Calculated properties

Within r2SCAN+D4, Ag$_3$Cu$_2$ (No. 166) is found to have a formation energy of 0.1 eV/atom.